Computed values

Formula  Space group  Theory  Result
Sc4BCl6  Pbam  r2SCAN meta-GGA  mass density 2.55 g/cm³
monoclinic Fe₄O₁₂P₃  C2/c  r2SCAN+U  mean Bader charge on iron atoms 1.66 e; mean Bader charge on phosphorus atoms 3.89 e; mean Bader charge on oxygen atoms -1.53 e
orthorhombic Mg₂NiZn₂  Ibam  r2SCAN meta-GGA  optical dielectric constant (real part, 633 nm) -17; imaginary part of the relative permittivity at 633 nm 21
monoclinic BeF₅Ga  C2/c  r2SCAN meta-GGA  average Bader volume of Be 1.3 Å^3; average Bader volume of Ga 6.3 Å^3; average Bader volume of F 14.8 Å^3
Y2ScSi2  Immm  r2SCAN meta-GGA  mean Bader charge on yttrium atoms 1.46 e; mean Bader charge on scandium atoms 1.04 e; mean Bader charge on silicon atoms -1.98 e
La4SiPTe2  P2/m  r2SCAN+rVV10  DOS at E_F with SOC 0.32 per eV per atom
tetragonal Al₄Au₃PtY₂  P4̄m2  r2SCAN meta-GGA  DOS at E_F with SOC 0.41 per eV per atom
hexagonal Cu₆TaZr₂  P6/mmm  r2SCAN meta-GGA  Zr 4d PDOS at E_F (states/eV/Zr atom) 0.81; Ta 5d PDOS at E_F (states/eV/Ta atom) 0.81; Cu 3d PDOS at E_F (states/eV/Cu atom) 0.076